Simulation summary

Task: estimate the PBEsol result for Al2ZnAgY (I4mm, tetragonal).
Answer: bulk modulus B0 91 GPa

Task: estimate the LDA result for Ca4TeO3 (Pm-3m, cubic).
Answer: bulk modulus B0 75 GPa

Task: estimate the PET-OMat-S (machine-learned potential) result for NiCoYLaSe6 (R3, rhombohedral).
Answer: bulk modulus B0 80 GPa

Q: What does SevenNet-l3i5+D3(BJ) (machine-learned potential) give for SnAgCl3 (P1, triclinic)?
A: The bulk modulus B0 is 14 GPa.

Q: What does PBEsol give for ordered Rb0.5K0.5SbS2 (C2, monoclinic)?
A: The bulk modulus B0 is 16 GPa.

Task: estimate the PET-OMat-S (machine-learned potential) result for ordered ZrW0.5Mo1.5N3 (P312, trigonal).
Answer: bulk modulus B0 293 GPa

Task: estimate the PBEsol result for V2ScLaO8 (I-4m2, tetragonal).
Answer: bulk modulus B0 128 GPa

Q: What does PET-OMat-S (machine-learned potential) give for ordered Ta0.5Nb2.5Co (I4/mmm, tetragonal)?
A: The bulk modulus B0 is 180 GPa.

Task: estimate the PBEsol result for SnRhTiLi (F-43m, cubic).
Answer: bulk modulus B0 142 GPa

Task: estimate the PBEsol result for InPt4Cd3 (I4/mmm, tetragonal).
Answer: bulk modulus B0 170 GPa

Q: What does PBEsol give for ZrPdSi (P-6m2)?
A: The bulk modulus B0 is 167 GPa.

Q: What does PET-OMAD-S (machine-learned potential) give for Ga2Mg6N (Fm-3m, cubic)?
A: The bulk modulus B0 is 55 GPa.

Q: What does MACE-MPA-0 (machine-learned potential) give for Al3CoTi2 (P4/mmm, tetragonal)?
A: The bulk modulus B0 is 148 GPa.

Task: estimate the PBEsol result for AgNiIn2Bi2 (F222).
Answer: bulk modulus B0 75 GPa

Task: estimate the PBEsol result for GaB3AsBi3 (Cm, monoclinic).
Answer: bulk modulus B0 77 GPa

Q: What does PET-OMat-S+D3(BJ) (machine-learned potential) give for HgCd2S2Se (P1, triclinic)?
A: The bulk modulus B0 is 39 GPa.